Relaxed structures from a DFT study of Ni on Ga's site at the Ga core of the 90° Shockley partial in GaAs (F-43m)

They can include metastable forms and reference structures, such as a clean host or a free molecule. Learned potentials proposed many of the starting structures, and made any amorphous part.

The defect in the dipole's cell (As288Ga287Ni, charge +1, net moment 2 μB), relaxed in r2SCAN:
576
Lattice="19.6274 -19.6999 0.0151 21.968 19.6999 -0.0305 0 0 16.0337" pbc="T T T"
As 20.445 -16.821 0.025
Ga 22.732 -15.981 0.025
As 15.683 -13.537 0.018
As 22.625 -13.528 0.017
Ga 18.003 -12.712 0.018
Ga 24.903 -12.665 0.012
As 10.984 -10.259 0.028
As 17.972 -10.253 0.01
As 24.879 -10.223 0.003
Ga 13.318 -9.425 0.006
Ga 20.29 -9.433 0.007
As 20.326 -6.974 0
Ga 29.51 -6.194 0.014
Ga 22.641 -6.147 -0.003
Ga 8.67 -6.045 0.028
As 36.242 -3.796 -0.011
As 29.568 -3.737 0.007
As 8.668 -3.55 0.034
Ga 3.845 -2.861 0.029
As 18.47 -0.429 -0.004
Ga 1.138 0.424 0.038
As 35.45 2.822 0.008
As 7.595 3.005 -0.001
Ga 23.45 3.713 -0.013
Ga 37.762 3.706 -0.004
As 16.65 6.118 -0.01
As 30.597 6.103 0.032
As 23.573 6.169 -0.007
Ga 18.955 6.952 -0.011
Ga 25.909 6.989 0.001
Ga 32.938 6.951 0.004
As 12.139 9.42 -0.016
As 19.006 9.409 -0.003
As 25.963 9.457 0
Ga 14.434 10.208 0.021
Ga 21.308 10.251 -0.008
Ga 28.295 10.293 0.015
As 21.289 12.711 -0.008
As 28.306 12.774 0.002
Ga 16.698 13.462 -0.01
Ga 23.596 13.543 -0.008
As 23.503 16.001 -0.012
Ga 18.865 16.796 -0.015
As 3.495 -0.409 0.105
Ga 30.581 3.618 0.084
As 14.413 12.646 0.065
Ga 31.881 -3.015 0.214
Ga 8.211 0.636 0.247
As 32.439 -0.625 0.725
Ni 10.326 0.517 1.617
As 34.733 -0.619 1.745
As 12.249 -3.613 1.933
As 28.787 -0.472 1.942
As 14.896 -0.395 1.933
Ga 24.303 0.43 1.923
As 10.807 2.823 1.916
As 16.991 -16.82 2.02
Ga 19.294 -15.984 2.027
As 19.174 -13.533 2.02
As 26.042 -13.468 2.015
Ga 14.473 -12.753 2.022
Ga 21.476 -12.709 2.019
As 14.469 -10.271 2.016
As 21.441 -10.255 2.009
As 28.305 -10.232 1.992
Ga 30.619 -9.499 1.997
Ga 9.817 -9.4 2.034
Ga 16.803 -9.441 2.016
Ga 23.741 -9.424 2.009
As 30.612 -7.073 2.003
As 16.844 -6.973 2.013
As 23.771 -6.973 2
As 9.838 -6.908 2.03
Ga 19.179 -6.156 2.005
Ga 26.075 -6.165 1.997
Ga 12.186 -6.087 1.976
As 5.077 -3.652 2.032
As 19.299 -3.696 2.003
As 26.167 -3.709 1.99
Ga 35.116 -3.038 2.009
Ga 21.634 -2.86 1.99
Ga 28.473 -2.929 2.007
Ga 14.641 -2.843 1.974
As 21.942 -0.411 1.97
Ga 17.284 0.404 1.963
Ga 39.294 0.429 1.981
As 17.637 2.846 1.978
As 4.245 2.893 2.022
As 24.615 2.875 1.978
Ga 34.157 3.569 2.012
Ga 13.075 3.69 1.962
Ga 19.964 3.685 1.981
Ga 26.994 3.671 1.992
Ga 6.484 3.801 2.005
As 13.215 6.143 1.982
As 20.097 6.141 1.991
As 27.078 6.14 1.998
As 34.101 6.068 2
Ga 15.52 6.933 1.994
Ga 29.429 6.941 2.041
Ga 8.7 7.043 1.957
Ga 22.413 6.982 1.994
As 15.563 9.381 2.016
As 22.469 9.443 1.997
As 29.462 9.43 2.018
Ga 17.855 10.217 2.001
Ga 24.788 10.275 2
As 17.835 12.671 2.004
As 24.782 12.739 1.997
Ga 20.122 13.514 1.996
Ga 27.106 13.58 2.004
As 20.022 15.971 1.987
Ga 22.305 16.813 1.988
As 21.989 19.272 2
Ga 32.898 -6.301 2.112
Ga 7.414 -2.789 2.062
Ga 4.68 0.459 2.079
As 31.705 2.772 2.137
As 32.863 -3.871 2.239
As 7.118 -0.325 2.238
Ga 31.033 0.397 2.45
As 11.428 -0.302 3.609
Ga 11.114 -2.736 3.948
As 38.096 -0.434 3.924
Ga 27.637 0.407 3.895
Ga 35.707 0.412 3.885
Ga 9.846 3.845 3.914
As 20.447 -16.825 4.03
Ga 22.73 -15.983 4.042
As 15.679 -13.55 4.022
As 22.618 -13.535 4.026
Ga 18.001 -12.722 4.021
Ga 24.902 -12.697 4.03
As 10.982 -10.271 4.032
As 17.975 -10.265 4.014
As 24.864 -10.257 4.016
Ga 27.159 -9.46 4.002
Ga 13.309 -9.409 4.016
Ga 20.292 -9.441 4.012
As 20.331 -6.984 4.003
As 27.161 -7.03 4.003
As 13.334 -6.923 4.002
Ga 29.473 -6.328 4.007
Ga 22.642 -6.15 4.002
Ga 15.684 -6.117 4.011
Ga 8.671 -6.041 4.041
As 29.465 -3.914 3.996
As 36.25 -3.772 4.031
As 22.758 -3.696 3.99
As 15.77 -3.647 4.013
Ga 3.822 -2.878 4.025
Ga 18.142 -2.857 3.997
Ga 25.071 -2.871 3.989
As 3.495 -0.419 4.035
As 18.397 -0.406 3.995
As 25.334 -0.418 3.959
Ga 1.159 0.424 4.009
Ga 13.817 0.427 3.973
Ga 20.783 0.419 3.974
As 28.137 2.83 4.019
As 14.217 2.864 3.951
As 21.107 2.866 3.979
As 35.42 2.853 4
As 7.573 3.027 4.038
Ga 16.53 3.674 3.983
Ga 23.451 3.699 3.98
Ga 37.76 3.694 3.985
As 16.651 6.127 3.999
As 23.574 6.16 3.991
As 9.828 6.264 3.961
Ga 32.938 6.936 4.013
Ga 12.129 7.006 3.984
Ga 18.956 6.953 3.995
Ga 25.909 6.982 3.998
As 12.13 9.435 3.998
As 19.005 9.406 4
As 25.962 9.451 4.001
Ga 14.439 10.187 4.028
Ga 21.305 10.247 4.001
Ga 28.295 10.288 4.015
As 21.283 12.705 3.999
As 28.305 12.771 4.008
Ga 16.696 13.476 4.015
Ga 23.588 13.533 3.998
As 23.486 15.99 3.992
Ga 18.867 16.813 3.984
As 8.685 -3.538 4.053
Ga 30.563 3.609 4.132
As 30.59 6.095 4.074
As 14.429 12.617 4.073
Ga 31.676 -3.041 4.241
Ga 8.028 0.644 4.318
As 31.155 -0.637 4.769
Ga 10.405 0.619 5.579
As 28.847 -0.618 5.755
As 34.792 -0.483 5.933
Ga 39.273 0.416 5.938
As 10.903 2.983 5.932
As 16.967 -16.831 6.024
Ga 19.278 -15.999 6.032
As 19.164 -13.546 6.029
As 26.038 -13.492 6.044
Ga 14.511 -12.715 6.027
Ga 21.467 -12.72 6.032
As 21.433 -10.265 6.02
As 14.49 -10.249 6.014
As 28.305 -10.241 6.007
Ga 30.613 -9.484 6.022
Ga 9.816 -9.411 6.038
Ga 16.819 -9.431 6.014
Ga 23.731 -9.433 6.017
As 30.61 -7.053 6.032
As 16.858 -6.97 5.999
As 23.758 -6.985 6.009
As 9.829 -6.92 6.042
Ga 19.189 -6.152 6.001
Ga 26.061 -6.191 6.007
Ga 12.17 -6.065 6.011
As 5.014 -3.703 6.033
As 19.311 -3.695 5.985
As 26.128 -3.746 6.003
As 12.214 -3.571 6.002
Ga 28.429 -3.022 5.98
Ga 7.328 -2.85 6.042
Ga 21.643 -2.859 5.99
Ga 35.092 -2.947 6.019
Ga 14.618 -2.788 6.032
As 21.935 -0.41 5.969
Ga 17.239 0.416 6.014
Ga 24.267 0.441 5.971
As 4.23 2.884 6.036
As 17.655 2.856 5.986
As 24.593 2.883 5.992
Ga 13.213 3.733 5.98
Ga 19.979 3.683 5.985
Ga 26.956 3.696 5.993
Ga 34.236 3.684 6.043
As 20.103 6.142 5.997
As 34.154 6.146 6.016
As 13.243 6.175 5.986
As 27.064 6.156 6.01
Ga 8.696 7.025 5.982
Ga 15.545 6.96 6.01
Ga 22.418 6.973 5.997
Ga 29.411 6.965 6.05
As 15.574 9.401 6.032
As 22.464 9.432 6.003
As 29.453 9.441 6.027
Ga 17.869 10.22 6.007
Ga 24.781 10.253 6.006
As 17.849 12.666 6.007
As 24.758 12.714 6.004
Ga 20.129 13.528 6.002
Ga 27.076 13.538 6.008
As 20.027 15.987 5.992
Ga 22.312 16.823 5.997
As 22.009 19.284 5.981
Ga 32.907 -6.292 6.087
As 14.819 -0.329 6.098
Ga 4.515 0.432 6.068
Ga 6.484 3.769 6.068
As 32.877 -3.857 6.169
As 6.818 -0.419 6.165
As 31.906 2.821 6.153
Ga 32.559 0.441 6.46
As 10.155 -0.426 7.776
Ga 10.834 -2.822 7.937
As 25.481 -0.411 7.916
Ga 27.881 0.422 7.887
Ga 35.95 0.387 7.89
As 20.435 -16.829 8.041
As 15.684 -13.543 8.034
As 22.622 -13.536 8.037
Ga 18.005 -12.717 8.034
Ga 24.901 -12.672 8.036
As 10.981 -10.262 8.046
As 17.974 -10.258 8.021
As 24.878 -10.228 8.022
Ga 13.315 -9.427 8.017
Ga 20.291 -9.434 8.022
Ga 27.179 -9.419 8.008
As 13.357 -6.952 7.989
As 20.329 -6.975 8.01
As 27.203 -6.974 8.013
Ga 29.511 -6.196 8.029
Ga 8.601 -6.137 8.05
Ga 15.705 -6.147 8.001
Ga 22.642 -6.142 8.01
As 36.246 -3.793 8.007
As 15.828 -3.689 7.978
As 22.762 -3.683 7.998
As 29.568 -3.738 8.024
Ga 18.184 -2.868 7.99
Ga 25.08 -2.854 7.998
As 18.494 -0.422 7.953
As 38.256 -0.437 7.982
Ga 20.821 0.423 7.963
As 35.45 2.82 8.026
As 7.623 2.891 8.041
As 21.115 2.871 7.993
As 28.17 2.86 7.977
As 14.346 3.002 7.998
Ga 23.45 3.708 7.997
Ga 37.764 3.701 8.014
Ga 9.857 3.804 7.969
Ga 16.628 3.754 7.998
As 30.595 6.102 8.049
As 9.83 6.23 7.978
As 16.702 6.187 8.012
As 23.568 6.162 8.007
Ga 32.936 6.949 8.022
Ga 12.133 6.992 7.992
Ga 18.997 6.993 8.006
Ga 25.9 6.973 8.016
As 12.134 9.42 8.001
As 19.024 9.439 8.015
As 25.944 9.434 8.017
Ga 14.433 10.209 8.038
Ga 21.322 10.266 8.009
Ga 28.271 10.252 8.033
As 21.291 12.721 8.009
As 28.251 12.717 8.022
Ga 16.7 13.465 8.006
Ga 23.595 13.543 8.012
As 23.493 16 8.007
Ga 18.871 16.798 8.003
Ga 22.719 -15.992 8.053
As 8.517 -3.679 8.063
Ga 3.831 -2.87 8.052
As 3.503 -0.413 8.119
Ga 1.145 0.417 8.052
Ga 30.578 3.617 8.1
As 14.413 12.648 8.082
Ga 31.882 -3.016 8.23
Ga 7.891 0.421 8.181
Ga 13.859 0.62 8.226
As 32.439 -0.625 8.744
Ga 11.654 0.631 9.345
As 34.735 -0.619 9.763
As 12.26 -3.588 9.879
Ga 24.309 0.433 9.931
As 10.965 2.945 9.933
As 16.992 -16.823 10.04
Ga 19.294 -15.989 10.048
As 19.173 -13.537 10.038
As 26.042 -13.501 10.024
Ga 14.473 -12.757 10.036
Ga 21.475 -12.711 10.038
As 14.472 -10.276 10.024
As 21.44 -10.256 10.025
As 28.302 -10.237 10.007
Ga 30.615 -9.498 10.014
Ga 16.806 -9.447 10.024
Ga 23.737 -9.418 10.023
As 30.61 -7.072 10.02
As 16.851 -6.981 10.012
As 23.768 -6.967 10.015
As 9.838 -6.907 10.046
Ga 19.183 -6.156 10.013
Ga 26.073 -6.159 10.013
Ga 12.189 -6.071 9.965
As 19.312 -3.695 10.001
As 26.163 -3.704 10.006
Ga 35.118 -3.038 10.026
Ga 21.643 -2.854 9.999
Ga 28.47 -2.928 10.023
Ga 14.697 -2.823 9.967
As 28.779 -0.47 9.957
As 15.215 -0.41 9.984
As 21.953 -0.405 9.966
Ga 17.497 0.412 9.998
Ga 39.315 0.428 10.007
As 4.236 2.87 10.039
As 17.701 2.868 10.001
As 24.615 2.878 9.994
Ga 34.156 3.567 10.029
Ga 20.004 3.701 10.005
Ga 26.993 3.672 10.01
Ga 6.484 3.756 10.016
Ga 13.207 3.829 9.978
As 27.078 6.141 10.016
As 34.1 6.067 10.017
As 13.268 6.246 10.012
As 20.12 6.155 10.01
Ga 8.691 7.037 9.972
Ga 15.572 6.99 10.018
Ga 22.428 6.989 10.014
As 15.585 9.424 10.037
As 22.473 9.447 10.016
As 29.462 9.428 10.037
Ga 17.876 10.244 10.021
Ga 24.788 10.272 10.021
As 17.845 12.692 10.023
As 24.772 12.733 10.02
Ga 20.132 13.527 10.017
Ga 27.091 13.566 10.031
As 20.031 15.982 10.009
Ga 22.315 16.82 10.015
As 22.021 19.279 10.036
Ga 9.819 -9.399 10.055
Ga 32.898 -6.301 10.129
As 5.045 -3.671 10.063
Ga 7.364 -2.798 10.111
Ga 4.672 0.427 10.133
Ga 29.429 6.94 10.06
As 31.702 2.772 10.154
As 32.863 -3.87 10.256
As 7.049 -0.346 10.318
Ga 31.028 0.398 10.465
As 11.793 -0.366 11.63
Ga 11.213 -2.755 11.932
As 38.101 -0.431 11.941
Ga 27.631 0.408 11.914
Ga 35.71 0.413 11.901
Ga 9.835 3.832 11.944
As 15.679 -13.548 12.039
As 22.62 -13.541 12.043
Ga 18.001 -12.721 12.038
Ga 24.901 -12.696 12.029
As 17.973 -10.262 12.03
As 24.862 -10.255 12.024
Ga 27.156 -9.457 12.014
Ga 13.312 -9.411 12.021
Ga 20.29 -9.437 12.028
As 20.327 -6.98 12.019
As 27.158 -7.027 12.017
As 13.344 -6.928 11.991
Ga 29.471 -6.327 12.024
Ga 15.699 -6.14 12.014
Ga 22.639 -6.145 12.018
As 29.463 -3.912 12.012
As 15.813 -3.68 11.995
As 22.754 -3.689 12.008
Ga 18.18 -2.864 12.006
Ga 25.069 -2.866 12.007
As 18.532 -0.42 12.035
As 25.325 -0.413 11.98
Ga 14.087 0.388 11.969
Ga 20.87 0.422 12.01
As 28.135 2.831 12.038
As 14.27 2.866 11.96
As 21.13 2.874 12.011
As 35.421 2.854 12.017
As 7.578 2.981 12.035
Ga 16.562 3.684 11.997
Ga 23.466 3.707 12.006
Ga 37.761 3.695 12.004
As 16.675 6.138 12.017
As 23.584 6.168 12.014
As 9.837 6.257 11.96
Ga 32.938 6.938 12.031
Ga 12.13 7.029 12.009
Ga 18.975 6.963 12.013
Ga 25.917 6.991 12.019
As 19.016 9.416 12.02
As 12.13 9.454 12.02
As 25.971 9.462 12.021
Ga 14.442 10.196 12.05
Ga 21.314 10.255 12.021
Ga 28.304 10.304 12.033
As 21.291 12.712 12.021
As 28.323 12.79 12.027
Ga 16.699 13.481 12.035
Ga 23.595 13.541 12.024
As 23.495 15.997 12.021
Ga 18.869 16.816 12.004
As 20.448 -16.827 12.054
Ga 22.733 -15.992 12.058
As 10.984 -10.269 12.051
Ga 8.69 -6.001 12.057
As 36.252 -3.768 12.05
As 8.729 -3.488 12.071
Ga 3.83 -2.866 12.067
As 3.539 -0.406 12.127
Ga 1.193 0.424 12.063
Ga 30.561 3.61 12.15
As 30.59 6.096 12.093
As 14.431 12.625 12.093
Ga 31.673 -3.04 12.258
Ga 8.152 0.605 12.393
As 31.15 -0.636 12.785
Ga 10.432 0.624 13.37
As 28.843 -0.618 13.773
As 34.788 -0.482 13.946
As 10.896 2.984 13.936
As 16.969 -16.827 14.044
As 19.164 -13.541 14.047
As 26.04 -13.467 14.044
Ga 14.51 -12.709 14.043
Ga 21.469 -12.716 14.045
As 21.432 -10.262 14.036
As 14.488 -10.243 14.029
As 28.307 -10.235 14.016
Ga 30.613 -9.476 14.044
Ga 16.819 -9.43 14.033
Ga 23.731 -9.433 14.029
As 16.857 -6.971 14.021
As 23.755 -6.984 14.025
Ga 19.188 -6.154 14.023
Ga 26.059 -6.191 14.024
Ga 12.202 -6.09 14.013
As 19.312 -3.697 14.015
As 26.125 -3.746 14.02
As 12.288 -3.615 13.989
Ga 28.426 -3.023 13.998
Ga 14.681 -2.853 14.013
Ga 21.645 -2.86 14.017
Ga 35.09 -2.946 14.036
As 21.953 -0.411 14.028
Ga 17.365 0.408 14.031
Ga 24.279 0.442 14.01
Ga 39.271 0.42 13.959
As 17.658 2.854 14.012
As 24.6 2.887 14.019
Ga 13.183 3.734 13.951
Ga 19.982 3.689 14.013
Ga 26.961 3.701 14.016
Ga 6.48 3.803 14.023
As 20.107 6.145 14.019
As 34.155 6.147 14.033
As 13.248 6.176 13.995
As 27.069 6.163 14.03
Ga 8.702 7.032 13.978
Ga 15.545 6.958 14.02
Ga 22.423 6.981 14.019
As 15.576 9.4 14.05
As 22.474 9.441 14.023
As 29.46 9.453 14.045
Ga 17.87 10.218 14.024
Ga 24.793 10.271 14.026
As 17.85 12.665 14.026
As 24.783 12.734 14.025
Ga 20.129 13.528 14.022
Ga 27.105 13.575 14.029
As 20.026 15.987 14.013
Ga 22.311 16.825 14.019
As 22.002 19.285 14.006
Ga 19.28 -15.995 14.052
Ga 9.821 -9.396 14.056
As 30.609 -7.047 14.051
As 9.849 -6.901 14.052
Ga 32.906 -6.288 14.106
As 5.072 -3.662 14.057
Ga 7.394 -2.765 14.086
As 15.006 -0.41 14.057
As 4.244 2.883 14.052
Ga 34.236 3.685 14.059
Ga 29.415 6.974 14.07
As 32.875 -3.854 14.187
Ga 4.629 0.436 14.166
As 31.906 2.822 14.169
As 6.981 -0.336 14.327
Ga 32.556 0.441 14.474
As 11.194 -0.255 15.656
As 25.489 -0.415 15.948
Ga 27.887 0.421 15.91
Ga 35.942 0.388 15.904
Ga 27.182 -9.421 16.022
As 13.358 -6.952 16.019
As 27.203 -6.976 16.029
Ga 15.706 -6.151 16.031
As 15.82 -3.694 16.023
As 22.76 -3.687 16.025
Ga 18.175 -2.878 16.022
Ga 25.08 -2.857 16.02
Ga 11.062 -2.724 15.961
As 38.242 -0.439 15.993
Ga 20.807 0.421 16.017
Ga 13.694 0.455 15.958
As 14.19 2.876 15.989
As 21.11 2.869 16.018
As 28.174 2.859 15.996
Ga 16.519 3.663 16.01
Ga 9.85 3.846 15.979
As 9.837 6.263 15.983
Ga 12.14 6.992 16.005
